r2SCAN+rVV10 predicts that PdSe2 (palladium diselenide) (space group Pa-3, No. 205) (initial space group Pbca) has a formation energy of -0.30 eV/atom. vdW-DF predicts that LaRu3Si2 (space group P6/mmm, No. 191) has a formation energy of -0.56 eV/atom. LAK predicts that GeS4Sn (space group Cmmm, No. 65) has a formation energy of -0.17 eV/atom. DFT (PBE) gives TlH2F (space group P4/mmm) a formation energy of -0.27 eV/atom. DFT (PBEsol) predicts that Co6FeRuSi8 (space group R3, No. 146) has a formation energy of -0.69 eV/atom. PET-OMat-S (machine-learned potential) gives CdHgSe2 (space group P3m1, No. 156) a formation energy of -0.41 eV/atom. LAK gives SrNbO3 (space group P4/mbm) (remark: doubtful: it includes the strain energy of another functional's geometry) a formation energy of -3.02 eV/atom. DFT-LDA predicts that Bi2SbSe3 (space group P3m1, No. 156) has a formation energy of -0.25 eV/atom. DFT (PBE) predicts that Cu2SSe (space group P-6m2, No. 187) has a formation energy of -0.04 eV/atom. BLYP+D3 gives CdHgCl4 (space group C2/m) a formation energy of -1.27 eV/atom. SevenNet-0 (machine-learned potential) gives LaMgO4Ti (space group I4mm, No. 107) a formation energy of -2.63 eV/atom. DFT (PBEsol) predicts that Pt2Si3 (space group P63/mmc, No. 194) has a formation energy of -0.59 eV/atom. DFT (PBEsol) gives AlGaSe3 (space group R3c, No. 161) (remark: doubtful: it includes the strain energy of another functional's geometry) a formation energy of -0.60 eV/atom. r2SCAN meta-GGA gives AuGa3 (space group Fm-3m) (remark: doubtful: it includes the strain energy of another functional's geometry) a formation energy of 0.09 eV/atom. DFT-LDA predicts that MgCd2HgTe4 (space group Pm) has a formation energy of -0.42 eV/atom. SCAN predicts that HfSi4Ta3 (space group Pmm2, No. 25) (remark: doubtful: it includes the strain energy of another functional's geometry) has a formation energy of -0.26 eV/atom. MACE-MPA-0 (machine-learned potential) predicts that InSn (space group R-3m) has a formation energy of 0.02 eV/atom. r2SCAN meta-GGA predicts that Co7Ge6Ti4 (space group Im-3m, No. 229) has a formation energy of -0.44 eV/atom. vdW-DF-cx predicts that MoP (molybdenum phosphide) (space group P63/mmc, No. 194) has a formation energy of -0.02 eV/atom. MACE-MPA-0 (machine-learned potential) gives Heusler MnRh2Sn a formation energy of -0.47 eV/atom. DFT (PBE) predicts that MoCo (space group Pm-3m) has a formation energy of 0.26 eV/atom. DFT (PBE) predicts that CrInO3 (space group Pna21, No. 33) has a formation energy of -1.72 eV/atom. PBE+U gives F5GaNi (space group Cmcm, No. 63) a formation energy of -2.61 eV/atom. PET-OMAD-S+D3(BJ) (machine-learned potential) gives MgSe3Te3Zn5 (space group P3m1, No. 156) a formation energy of -0.48 eV/atom. AM05 gives Ge7Si5 (space group Cm, No. 8) a formation energy of 0.02 eV/atom. RPBE predicts that HfO4V (space group I-4m2, No. 119) (FM state) (remark: doubtful: it includes the strain energy of another functional's geometry) has a formation energy of -2.69 eV/atom. DFT (PBEsol) predicts that tetragonal perovskite O3PbV has a formation energy of -1.91 eV/atom. SevenNet-0 (machine-learned potential) gives B2FeNi (space group Amm2, No. 38) a formation energy of -0.31 eV/atom. DFT-LDA gives BaIrO4Sr (space group I4mm, No. 107) (remark: doubtful: it includes the strain energy of another functional's geometry) a formation energy of -2.30 eV/atom. DFT (PBE) predicts that Li2PbSn (space group P4/mmm, No. 123) has a formation energy of -0.31 eV/atom. DFT (PBE) gives Ga3PAsSb (space group Imm2) a formation energy of -0.27 eV/atom. DFT (PBE) predicts that Ga2PSb (space group P-4m2, No. 115) has a formation energy of -0.22 eV/atom.